Task: estimate the r2SCAN+rVV10 result for ordered LiGa0.5Al0.5Te2 (space group I-4).
Answer: average electron effective mass 0.55 m_e

Task: estimate the r²SCAN result for Sn1 Y6 Zn5 (space group Cmmm).
Answer: ΔEf -0.46 eV/atom

Q: What does r²SCAN give for B3 Mg1 Ni7 (space group I41/amd)?
A: The ΔEf is -0.32 eV/atom.

Q: What does r²SCAN give for C1 S1 Ti1 Zr1 (space group P-6m2)?
A: The Drude plasma energy ħΩ_p is 2.80 eV, the rms Fermi velocity ⟨v_F²⟩^(1/2) is 4.36 ×10⁵ m/s, the figure of merit ρ0λ is 30.5 ×10⁻¹⁶ Ω m², the ħω_p,min is 2.00 eV, the maximum plasma frequency is 3.13 eV and the product of resistivity and electron mean free path along the most favourable axis is 24.8 ×10⁻¹⁶ Ω m².

Q: What does r2SCAN+U give for Br2 Cl4 Np1 Rb2 (space group I4/mmm)?
A: The magnitude of CQ(Br) is 51.5 MHz, the highest Br NQR frequency is 25.7 MHz, the main component Vzz of the EFG tensor at Cl is 2.78 ×10²¹ V/m², the EFG asymmetry (Cl) is 0.13, the magnitude of CQ(Cl) is 5.49 MHz and the highest Cl NQR frequency is 2.75 MHz.

Task: estimate the r²SCAN result for Al1 Ni7 P2 Sb2 (space group I4/mmm).
Answer: imaginary part of the dielectric constant due to interband transitions at 0.5 eV 65, imaginary part of the dielectric constant due to interband transitions at 0.75 eV 57, imaginary part of the dielectric constant due to interband transitions at 1 eV 44, imaginary part of the dielectric constant due to interband transitions at 1.25 eV 47, imaginary part of the dielectric constant due to interband transitions at 1.5 eV 39 and imaginary part of the dielectric constant due to interband transitions at 2 eV 19

Q: What does r²SCAN give for Dy3 Li4 Pm1 Se8 (space group R-3m)?
A: The average volume per atom is 23.5 Å³/atom.

Task: estimate the r²SCAN result for B5 Pd14 Y2 (space group I41/amd).
Answer: ΔEf -0.47 eV/atom